## Pb₃ZrTi₂O₉ in #6, neutral Zr_Ti center (5-fold site), 30-site supercell, all Δμ = 0 relative to the elemental phases
vdW-DF-cx results
defect formation energy: -0.4 eV

## Ga₃Al₂BAsSb₅ in #1, neutral Bᵢ center, 24-site supercell, all Δμ = 0 relative to the elemental phases
GGA-PBE results
remark: doubtful: it includes the strain energy of another functional's geometry
defect formation energy: 2.6 eV

## TiMoCo6 in P-6m2, neutral Co vacancy (site 1 of 2), 24-atom cell, from the pure elements
GGA-PBEsol results
defect formation energy: 2.2 eV

## GeSi₂N₄ in #11, neutral V_N center (site 3 of 4), 28-site supercell, all Δμ = 0 relative to the elemental phases
GGA-PBE results
remark: doubtful: it includes the strain energy of another functional's geometry
defect formation energy: 5.1 eV